Computed values

Within r2SCAN+rVV10, the reaction La-O + CH3OH → La-OCH3 + H-O of one molecule with one La-O bond in LaAlO3 glass (at one 2.33 Å bond picked as typical, with the attacked La bonded to 7 O, and the leaving O to 1 Al and 2 La at angles of 98° and 131° to the bond) (remark: this method missed its lab check on reaction energies; a learned potential made the glass; other bonds change too; the search is unsure in glasses with a metal; the attacked bond doesn't fully break; includes a lasting rearrangement of the glass) is found to have a reaction free energy ΔG (T = 25 °C, p = 1 bar for each gas) of 1.78 eV, a reaction free energy ΔG (T = 400 °C, p = 1 bar for each gas) of 2.54 eV and a reaction free energy ΔG (T = 900 °C, p = 1 bar for each gas) of 3.50 eV.
Within r2SCAN+rVV10, the reaction Si-O + NH3 → Si-NH2 + H-O of one molecule with one Si-O bond in amorphous SiO2 of low density (at one 1.63 Å bond picked as typical, with the attacked Si bonded to 4 O, and the leaving O to 2 Si at an angle of 136° to the bond) (remark: this method missed its lab check on reaction energies; the glass is a bond-switching model) is found to have a reaction free energy ΔG (T = 25 °C, p = 1 bar for each gas) of 1.41 eV, a reaction free energy ΔG (T = 400 °C, p = 1 bar for each gas) of 2.02 eV and a reaction free energy ΔG (T = 900 °C, p = 1 bar for each gas) of 2.80 eV.
The reaction Ge-Se + CH3OH → Ge-OCH3 + H-Se of one molecule with one Ge-Se bond in GeSe glass (at one 2.41 Å bond picked for a low transition state and for a low product, with the attacked Ge bonded to 1 Se and 3 Ge, and the leaving Se to 2 Ge at an angle of 113° to the bond) was studied in r2SCAN+rVV10 (remark: this method missed its lab check on reaction energies; a learned potential made the glass; the attacked bond doesn't fully break), where its reaction free energy ΔG (T = 25 °C, p = 1 bar for each gas) equals 0.86 eV, its reaction free energy ΔG (T = 400 °C, p = 1 bar for each gas) equals 1.46 eV and its reaction free energy ΔG (T = 900 °C, p = 1 bar for each gas) equals 2.19 eV.
Within r2SCAN+rVV10, the reaction Sn-O + CH3OH → Sn-OCH3 + H-O of one molecule with one Sn-O bond in SnO2 glass (at one 2.13 Å bond picked as typical, with the attacked Sn bonded to 6 O, and the leaving O to 3 Sn at angles of 99° and 105° to the bond) (remark: this method missed its lab check on reaction energies; a learned potential made the glass; other bonds change too; the search is unsure in glasses with a metal; the molecule falls apart with no barrier; the attacked bond doesn't fully break; includes a lasting rearrangement of the glass) is found to have a reaction free energy ΔG (T = 25 °C, p = 1 bar for each gas) of 2.47 eV, a reaction free energy ΔG (T = 400 °C, p = 1 bar for each gas) of 3.23 eV and a reaction free energy ΔG (T = 900 °C, p = 1 bar for each gas) of 4.20 eV.
The reaction Ta-O + CH3OH → Ta-OCH3 + H-O of one molecule with one Ta-O bond in Ta2O5 glass (at one 1.84 Å bond picked as typical, with the attacked Ta bonded to 6 O, and the leaving O to 2 Ta at an angle of 145° to the bond) was studied in r2SCAN+rVV10 (remark: this method missed its lab check on reaction energies; a learned potential made the glass; other bonds change too; the search is unsure in glasses with a metal; the attacked bond doesn't fully break; includes a lasting rearrangement of the glass), where its reaction free energy ΔG (T = 25 °C, p = 1 bar for each gas) equals 1.49 eV, its reaction free energy ΔG (T = 400 °C, p = 1 bar for each gas) equals 2.25 eV and its reaction free energy ΔG (T = 900 °C, p = 1 bar for each gas) equals 3.21 eV.
Within r2SCAN+rVV10, the reaction C=C + HCl → C(Cl)-CH of one molecule with one C=C bond in hydrogenated amorphous carbon (a-C:H) with 36% H (modelled as C96H54) (at one 1.32 Å bond picked as typical, with the attacked C bonded to 3 C, and the double bond's other C to 3 C at angles of 116° and 126° to the bond) (remark: this method missed its lab check on reaction energies; the glass is a bond-switching model) is found to have a reaction free energy ΔG (T = 25 °C, p = 1 bar for each gas) of 2.26 eV, a reaction free energy ΔG (T = 400 °C, p = 1 bar for each gas) of 2.90 eV and a reaction free energy ΔG (T = 900 °C, p = 1 bar for each gas) of 3.73 eV.
Within r2SCAN+rVV10, the reaction Al-O + HF → Al-F + H-O of one molecule with one Al-O bond in MgAl2O4 glass (at one 1.74 Å bond picked as typical, with the attacked Al bonded to 4 O, and the leaving O to 2 Al and 1 Mg at angles of 94° and 122° to the bond) (remark: this method missed its lab check on reaction energies; a learned potential made the glass; other bonds change too; the search is unsure in glasses with a metal; the molecule falls apart with no barrier; the attacked bond doesn't fully break; includes a lasting rearrangement of the glass) is found to have a reaction free energy ΔG (T = 25 °C, p = 1 bar for each gas) of 0.16 eV, a reaction free energy ΔG (T = 400 °C, p = 1 bar for each gas) of 0.73 eV and a reaction free energy ΔG (T = 900 °C, p = 1 bar for each gas) of 1.46 eV.
Within r2SCAN+rVV10, the reaction Y-O + HBr → Y-Br + H-O of one molecule with one Y-O bond in Y2O3 glass (at one 2.2 Å bond picked as typical, with the attacked Y bonded to 6 O, and the leaving O to 4 Y at angles of 104°, 106° and 134° to the bond) (remark: this method missed its lab check on reaction energies; a learned potential made the glass; other bonds change too; the search is unsure in glasses with a metal; the molecule falls apart with no barrier; the attacked bond doesn't fully break) is found to have a reaction free energy ΔG (T = 25 °C, p = 1 bar for each gas) of 0.66 eV, a reaction free energy ΔG (T = 400 °C, p = 1 bar for each gas) of 1.26 eV and a reaction free energy ΔG (T = 900 °C, p = 1 bar for each gas) of 2.05 eV.
The reaction Si-O + H2S → Si-SH + H-O of one molecule with one Si-O bond in borophosphosilicate glass with three B and two P to 14 Si (modelled as Si28B6P4O75) (at one 1.66 Å bond picked for a low transition state, with the attacked Si bonded to 4 O, and the leaving O to 1 P and 1 Si at an angle of 123° to the bond) was studied in r2SCAN+rVV10 (remark: this method missed its lab check on reaction energies; the glass is a bond-switching model; other bonds change too; includes a lasting rearrangement of the glass), where its reaction free energy ΔG (T = 25 °C, p = 1 bar for each gas) equals 0.71 eV, its reaction free energy ΔG (T = 400 °C, p = 1 bar for each gas) equals 1.33 eV and its reaction free energy ΔG (T = 900 °C, p = 1 bar for each gas) equals 2.12 eV.
The reaction Zn-O + HBr → Zn-Br + H-O of one molecule with one Zn-O bond in InGaZnO4 glass (at one 1.92 Å bond picked for a low transition state, with the attacked Zn bonded to 4 O, and the leaving O to 2 Ga and 1 Zn at angles of 122° and 123° to the bond) was studied in r2SCAN+rVV10 (remark: this method missed its lab check on reaction energies; a learned potential made the glass; other bonds change too; the search is unsure in glasses with a metal; the molecule falls apart with no barrier; the attacked bond doesn't fully break; includes a lasting rearrangement of the glass), where its reaction free energy ΔG (T = 25 °C, p = 1 bar for each gas) equals 0.19 eV, its reaction free energy ΔG (T = 400 °C, p = 1 bar for each gas) equals 0.81 eV and its reaction free energy ΔG (T = 900 °C, p = 1 bar for each gas) equals 1.61 eV.
The reaction Si-O + H2S → Si-SH + H-O of one molecule with one Si-O bond in HfSiO4 glass (at one 1.65 Å bond picked as typical, with the attacked Si bonded to 4 O, and the leaving O to 1 Si and 2 Hf at angles of 95° and 127° to the bond) was studied in r2SCAN+rVV10 (remark: this method missed its lab check on reaction energies; a learned potential made the glass; other bonds change too; the search is unsure in glasses with a metal; the molecule splits at another bond first), where its reaction free energy ΔG (T = 25 °C, p = 1 bar for each gas) equals 2.40 eV, its reaction free energy ΔG (T = 400 °C, p = 1 bar for each gas) equals 3.06 eV and its reaction free energy ΔG (T = 900 °C, p = 1 bar for each gas) equals 3.90 eV.
The reaction B-N + HBr → B-Br + H-N of one molecule with one B-N bond in amorphous sp²-bonded BN (at one 1.44 Å bond picked as typical, with the attacked B bonded to 3 N, and the leaving N to 3 B at angles of 110° and 119° to the bond) was studied in r2SCAN+rVV10 (remark: this method missed its lab check on reaction energies; the glass is a bond-switching model), where its reaction free energy ΔG (T = 25 °C, p = 1 bar for each gas) equals 2.32 eV, its reaction free energy ΔG (T = 400 °C, p = 1 bar for each gas) equals 2.94 eV and its reaction free energy ΔG (T = 900 °C, p = 1 bar for each gas) equals 3.74 eV.